{"formula": "clean (110) facet of Mo", "case": "reaction [C8H17S]* + MoCl5 → Cl* + [C8H17S]MoCl4* at a full inhibitor layer of 1-octanethiol (bound by OctSH → C8H17S* + ½ H2; 5.9 per nm²), 1.54 nm² cell", "xc": "rev-vdW-DF2//r²SCAN+rVV10", "remark": "not checked against measurements", "ΔE_rxn (separated reactants → separated products) [eV]": 1.53}
{"formula": "isolated slab of 6 cation layers cleaved from bulk rutile TiO2 (P42/mnm) along the (101) plane", "case": "2×1 cell, with 7 H2O taken up on each face per 50 Å² cell", "xc": "r²SCAN+rVV10", "remark": "not checked against measurements; some molecules are loosely bound and turn easily; sensitive to the arrangement of H", "average metal–oxygen bond distance for O bonded to 2 cations on the side with the lower vacuum level [Å]": 1.85, "average Bader charge of 2-fold cation-coordinated oxygen at the lower-vacuum-level surface [e]": -1.13, "average metal–oxygen bond distance for O bonded to 3 cations on the side with the lower vacuum level [Å]": 1.97, "average Bader charge of 3-fold cation-coordinated oxygen at the lower-vacuum-level surface [e]": -1.19, "mean bond length of OH with 1 nearest-neighbour cation at the face of lower vacuum energy [Å]": 1.95, "avg. Bader charge of 1-fold cation-coordinated OH on the slab face with lower E_vac [e]": -0.62}
{"formula": "electron-impact cracking of AlCl2(NiPr2) gas to AlCl2⁺ + NiPr2 + 2e⁻", "xc": "r²SCAN-D4//ωB97X-D3(BJ)", "remark": "not checked against measurements", "thermochemical threshold at 0 K [eV]": 11.57}
{"formula": "SF6 on clean TiN(100)", "case": "coverage 0.86 per nm², reacted: split into SF2 (unbound) and 4 × F (on Ti), 4 S-F bonds opened", "xc": "r²SCAN+rVV10", "remark": "this method missed its lab check", "E_ads for reactive adsorption from the gas phase (negative if exothermic) [eV]": -8.02}
{"formula": "diamond cubic Si", "sg": "Fd-3m", "case": "Be_Si center, in its lowest form at each charge", "xc": "DFT-r2SCAN", "remark": "the spin is unsure", "(0/-1) level relative to the valence band maximum [eV]": 0.02, "dε(0/-1)/dP, referenced to the VBM [meV/GPa]": -4, "d(EC − ET)/dp, 0/-1 level [meV/GPa]": -14, "measured": "Si (Fd-3m): defect level above the valence band 0.42 eV (for Be, acceptor)"}
{"formula": "a-SiO2 with an OH site density of 4.1 sites/nm²", "case": "SiHCl3 adsorbed, 1.45 nm² cell, gas at 10 Pa", "xc": "transition-state theory on ωB97M-V//r²SCAN+rVV10", "remark": "not checked against measurements; one patch of a glass that a learned potential made; the slab has a lower form", "common logarithm of the fraction of sites occupied by the intact molecule at equilibrium at 250 °C, disregarding reactions": -6.3}
{"formula": "solid Mo(C5H4tBu)2H2", "case": "molecular crystal, space group P-1, 2 formula units per primitive cell", "xc": "rev-vdW-DF2", "density ρ [g/cm³]": 1.432}
{"formula": "amorphous MoO3 surface bearing 4.1 OH groups per square nanometer, a model of the native oxide on Mo metal", "case": "reaction [C6H5N]H* + Hf(NMe2)4 → [C6H5N]Hf(NMe2)3* + HNMe2 (Hf(NMe2)4 = tetrakis(dimethylamido)hafnium) at a full inhibitor layer of aniline (bound by aniline + OH* → C6H6N* + H2O; 2.7 per nm²), less one molecule per cell,, 1.46 nm² cell", "xc": "r²SCAN+rVV10", "remark": "not checked against measurements; one patch of a glass that a learned potential made", "energy of the adsorbed products relative to the separated reactants [eV]": -1.75, "ΔE_rxn (separated reactants → separated products) [eV]": -0.84}
{"formula": "Si-segregated W(001)/TiN(001) coincidence interface", "case": "one solute atom per 0.80 nm², matched at 8:9 surface cells, rotated by 45°, TiN strained by -0.2% and -0.2%", "xc": "DFT-r2SCAN", "remark": "not checked against measurements; an idealized interface, with no sites tried inside the TiN", "free-surface segregation energy of a solute from a substitutional site in bulk W to the W fracture surface (negative if bound) [eV]": -2.89}
{"formula": "the reaction MoO(NH2)* → Mo(NH)(OH)* on Mo/N-terminated β-Mo2N(001)", "xc": "harmonic transition-state theory on rev-vdW-DF2", "remark": "this method missed its lab check on barriers; a much lower path may exist", "log10 of the forward rate constant in s⁻¹ at 200 °C": -13.0, "log10 of the forward rate constant in s⁻¹ at 300 °C": -8.5, "log10 of the forward rate constant in s⁻¹ at 400 °C": -5.3, "lg(k_rev/s⁻¹) at 300 °C": -3.9}
{"formula": "distorted cubic TaN(100), bare, with adsorbed WCl5", "case": "coverage 0.65 per nm², intact", "xc": "r²SCAN+rVV10", "remark": "the program warned about an electronic state; the thin slab distorts; the surface is metastable, as it has a lower form", "surface deformation energy [eV]": 1.83, "E_def(adsorbate) [eV]": 3.02, "interaction energy between the deformed adsorbate and the deformed surface [eV]": -12.08, "non-local dispersion part of the adsorption energy [eV]": -0.86, "change in vibrational zero-point energy (ZPE) due to adsorption [eV]": 0.05, "highest-frequency harmonic mode of the adsorbate [1/cm]": 335}
{"formula": "amorphous In-Ga-Zn oxide (In:Ga:Zn = 4:2:3)", "case": "In atom (neighbours O at 2.08, 2.18, 2.27, 2.30, 2.50 and 2.60 Å; H at 1.84 Å; nearest metal Ga at 3.06 Å; 1.84 Å from the defect) at an O vacancy holding one H (charge -1; as H on metal; the missing O was bonded to 2 In and 1 Ga; nearest metals In at 1.9 Å, In at 2.1 Å, Ga at 2.9 Å, In at 3.1 Å and Ga at 3.2 Å)", "xc": "HSE06 ΔSCF on r²SCAN geometries", "remark": "not checked against measurements; a learned potential made the glass; it may ionize in a larger cell; metals trap two of the electrons, and in HSE06 such forms are almost never as stable as charge +1; includes a lasting rearrangement of the glass; without the cell's charged background, about 0.2 eV higher per unit of positive charge", "In 3d binding energy relative to the average for indium in the defect-free film [eV]": 0.28}
{"formula": "orthorhombic NiB", "sg": "Cmcm", "case": "(100) top surface, current in that plane and perpendicular to [001], single crystal with fully diffuse surfaces", "xc": "r²SCAN + a Boltzmann size-effect model", "remark": "not checked against measurements; its bulk resistivity comes from a calculation that missed its lab check", "295 K resistivity of a 5 nm-thick film [micro-ohm cm]": 18.9, "295 K resistivity of a 10 nm-thick film [micro-ohm cm]": 14.4, "295 K resistivity of a 20 nm-thick film [micro-ohm cm]": 12.0}
{"formula": "LaF3(0001)", "case": "reaction La* + PMe3(g) → La(PMe3)* at a top La atom (originally bonded to 9 F), 1.33 nm² cell", "xc": "ωB97M-V//r²SCAN+rVV10", "remark": "not checked against measurements", "energy change on ligand uptake [eV]": -0.92}
{"formula": "orthorhombic KC8", "sg": "Fddd", "case": "r2SCAN structure, axes a < b < c", "xc": "HSE06 + Boltzmann transport with a constant mean free path", "remark": "the same calculation in r2SCAN missed its lab check; so anisotropic that a polycrystal's value can lie far from the mean", "Hall carrier density at 295 K from the absolute value of the average Hall coefficient [×10²² cm⁻³]": 0.997, "295 K Hall mobility per nm of MFP [cm² V⁻¹ s⁻¹]": 3.07}
{"formula": "melt-quenched amorphous InGaZnO4 (quench rate 3 K/ps)", "case": "O atom (bonded to 1 In, 1 Ga and 2 Zn; 3.06 Å from the defect) at interstitial H (charge +1; as a hydroxyl; nearest metals In at 2.6 Å, Zn at 2.6 Å, In at 2.6 Å, Ga at 2.7 Å and Zn at 2.9 Å)", "xc": "LAK on r²SCAN geometries", "remark": "such values missed their lab check; a learned potential made the glass; includes a lasting rearrangement of the glass", "C_Q(¹⁷O) [MHz]": 2.91}
{"formula": "zinc-blende BN", "case": "Ru_B center", "xc": "DFT-r2SCAN", "nearest-neighbour Ru–N distance, charge state -2 [Å]": 1.91, "Ru dopant offset from the lattice site at q = -2 [Å]": 0.01}
{"formula": "uncovered (111) face of iridium", "case": "Ru atom (in O3Ru; bonded to 3 O, and to Ir of the surface) of reacted RuO4 (split into O3Ru (on Ir) and O (on Ir)), coverage 0.98 per nm²", "xc": "r²SCAN on r²SCAN+rVV10 geometries", "remark": "other products may be lower", "ground-state QTAIM charge of Ru [e]": 1.50, "QTAIM charge of Ru in the presence of the core hole, including the hole's charge [e]": 1.06, "Bader electrons gained by the adsorbate upon core-hole creation (overestimates the charge transfer)": 1.14}
{"formula": "B-Nb2O5", "sg": "C2/c", "case": "Ru_i center, with the pure elements as reservoirs", "xc": "rev-vdW-DF2 with HSE06 band edges", "remark": "a lower state may be missing; not checked against measurements", "defect formation enthalpy with the Fermi energy at midgap [eV]": -0.59, "most stable charge state with the Fermi level at midgap [e]": 2}
{"formula": "2H-WS2 (P63/mmc) with a substitutional Cl_S density of 3.7×10²⁰ cm⁻³ (1% of the S sublattice)", "case": "bulk layered crystal, periodic array of neutral dopants, at the undoped r2SCAN+rVV10 lattice, no spin-orbit coupling", "xc": "r²SCAN on r²SCAN+rVV10 geometries", "remark": "not checked against measurements", "theoretical host Eg without dopants [eV]": 1.149}
{"formula": "amorphous oxide of In and Zn in the atomic ratio 2:1", "case": "O atom (neighbours In at 2.10 Å (which has 6 O), Zn at 2.11 Å (5 O), In at 2.12 Å (6 O), In at 2.23 Å (4 O); 2.9 Å from the defect) at an O vacancy (charge +1; the missing O was bonded to 2 In and 1 Zn; nearest metals Zn at 2.0 Å, In at 2.0 Å, In at 2.0 Å, In at 3.6 Å and Zn at 3.6 Å)", "xc": "HSE06 on r²SCAN geometries", "remark": "a learned potential made the glass; the structure isn't a minimum in HSE06; it may ionize in a larger cell; this form is never the stable one in HSE06", "s-orbital spin population in the atom's PAW sphere [electrons]": 0.009, "p-orbital spin population in the atom's PAW sphere [electrons]": 0.064}
{"formula": "amorphous Ga2O3", "case": "O vacancy (charge +1; the missing O was bonded to 3 Ga; nearest metals Ga at 1.8 Å, Ga at 1.8 Å, Ga at 2.8 Å, Ga at 3.1 Å and Ga at 3.6 Å)", "xc": "LAK on r²SCAN geometries", "remark": "not checked against measurements; a learned potential made the glass; this form is never the stable one in HSE06", "overall ESR hyperfine broadening from In, Ga and H nuclei (standard deviation σ) [mT]": 81.3, "standard deviation of the full EPR spectrum due to In, Ga and H hyperfine splittings excluding the largest-contributing nucleus [mT]": 33.2, "spin participation ratio (as a fraction of a cell of about 180 atoms)": 0.038}
{"formula": "gas-phase dissociation ZnMe2(thf) → ZnMe2 + THF", "case": "thf: tetrahydrofuran", "xc": "r²SCAN-D4//ωB97X-D3(BJ)", "remark": "not checked against measurements", "bond dissociation energy (BDE) at 0 K [eV]": 0.28}
{"formula": "hydrolytic cleavage of the silicon–carbon bond in Si(CH2SiH3)2F-CH2SiH3 (a molecular model for SiC or SiCO) by liquid water", "case": "3 further explicit waters, in pure water, an alternative to the lowest path found, associative path", "xc": "r²SCAN-D4/SMD//B3LYP-D4", "remark": "this method missed its lab check", "effective activation Gibbs energy at 25 °C (maximum rise above the lowest preceding minimum, reactants included) [kJ/mol]": 171.6}
{"formula": "alpha-quartz GeO2", "sg": "P3_121", "case": "W_Ge center", "xc": "r²SCAN with HSE06 band edges", "zero-phonon transition energy for hole capture by the q = +1 defect [eV]": 3.34, "relaxation energy for hole capture in charge state +1 [eV]": 1.15, "average vibrational quantum for hole capture by a center of charge +1 [meV]": 92, "lower bound to the Huang-Rhys S factor for hole capture at a centre in charge state +1": 12.4, "classical barrier ΔEb for non-radiative hole capture in the +1 charge state [eV]": 1.05, "FWHM at room temperature of the luminescence from hole capture by a centre of charge +1 [eV]": 0.79}
{"formula": "cubic BAs", "sg": "F-43m", "case": "(H_i–H_i) defect complex, charge 0, C3v symmetry, local vibrational mode: the 3rd highest of 6, a bend or wag of H across its bond to B, 2-fold degenerate", "xc": "RPBE at r²SCAN's lattice", "remark": "the cell may be too small", "harmonic wavenumber for a supercell of 64 lattice sites with single-k-point sampling [1/cm]": 1074}
{"formula": "cubic TiC", "sg": "Fm-3m", "case": "Au_Ti center", "xc": "RPBE on r²SCAN geometries", "remark": "not checked against measurements", "solution energy of Au relative to bulk Au and bulk Ti [eV]": 6.86}
{"formula": "interstitial H in amorphous In-Zn oxide (In:Zn = 5:1)", "case": "mean over sites", "xc": "HISS", "remark": "a learned potential made the glass; not checked against measurements", "smallest single-jump barrier for the proton to move to another O, charge +1 [eV]": 0.74}
{"formula": "initially bare Ru(0001), after adsorbing 4.0 Br per nm²", "case": "reaction HBr(g) → Br(surface) + 1/2 H2(g), 0.76 nm² cell", "xc": "rev-vdW-DF2//r²SCAN+rVV10", "remark": "r2SCAN+rVV10 missed its lab check", "mean energy of reaction for building up this coverage from zero [eV]": -2.04}
{"formula": "wz-Al0.67Sc0.33N with a cation-site Y concentration of 8.33%", "case": "(0001) film at +1% biaxial strain, one quasi-random Al28Sc16Y4N48 cell", "xc": "r²SCAN+rVV10", "remark": "this method missed its lab check", "high-frequency relative permittivity ε∞ perpendicular to c": 5.23, "ε∞,∥": 5.44}
{"formula": "amorphous HfO2 with 6.7 OH per nm²", "case": "reaction O-H* + WCl5 → O-WCl4* + HCl, 1.19 nm² cell, gas at 10 Pa", "xc": "transition-state theory on HSE06-D3(BJ)//r²SCAN+rVV10", "remark": "r2SCAN+rVV10 missed its lab check on sticking probabilities; a higher saddle may lie on the way; includes a rearrangement of the surface; one patch of a glass that a learned potential made; other bonds change too; the saddle may be that of another motion; with estimated vibrations", "log10 of the site-normalised net rate (s⁻¹) at 150 °C, parallel reactions not considered": 2.4, "log10 of the site-normalised net rate (s⁻¹) at 250 °C, parallel reactions not considered": 4.0, "log10 of the site-normalised net rate (s⁻¹) at 350 °C, parallel reactions not considered": 4.0, "log10 of the site-normalised net rate (s⁻¹) at 450 °C, parallel reactions not considered": 4.0}
{"formula": "gas-phase reaction C6H5NH2 + cyclo[OSiH2OSiH2] → C6H5NHSiH2OSiH2OH", "case": "second reactant: a molecular model of a siloxane ring of two Si; surface modeled: silica", "xc": "r²SCAN-D4//ωB97X-D3(BJ)", "remark": "not checked against measurements", "Δ‡H at 298 K (singlet PES, referenced to separated reactants) [kJ/mol]": 39.1}